Calculated properties

crystal & symmetry & system & measured & functional & computed bandgap [eV] \\
\hline
magnesium zirconium nitride (MgZrN$_2$) & R$\bar{3}$m & -2% biaxial strain in the (0001) plane & - & HSE06 & 1.85 \\
ceria (CeO$_2$) & - & +1% biaxial strain in the (001) plane & unstrained CeO2 (Fm-3m): band gap 3.2 eV (bulk) & DD-r²SCANH & 3.18 \\
titanium niobium carbide (Ti$_3$NbC$_2$) & R$\bar{3}$m & - & - & HSE06 & 0.00 \\
CO$_2$ & Ibam & - & - & HSE06 & 8.31 \\
SrCu2Se2 & P-3m1 & - & - & PBEsol & 0.48 \\
ordered In$_{0.5}$Ga$_{0.5}$P$_{0.25}$Sb$_{0.75}$ & P3m1 & - & - & vdW-DF2 & 0.00 \\
Be2Hg2ZnS5 & I-4m2 & -1.2% uniaxial strain along [110] & - & HSE06 & 2.05 \\
sodium lithium oxide (NaLi$_2$O$_3$) & R32 & - & - & HSE06 & 4.06 \\
Mg$_3$Hf$_2$TiIr$_3$Al$_3$ & Imm2 & +1.5% biaxial strain in the (001) plane, other dimensions held & - & DD-PBE0 & 1.20 \\
ordered Mg$_{0.5}$Hg$_{0.5}$S & C2/m & - & - & RS-DDH & 2.88 \\
InGa2P3 & P3m1 & +1.6% biaxial strain in the (0001) plane, other dimensions held & - & r2SCAN & 1.23 \\
Ag-La-Cu compound Ag$_2$LaCu & F$\bar{4}$3m & - & - & HSE06 & 0.00 \\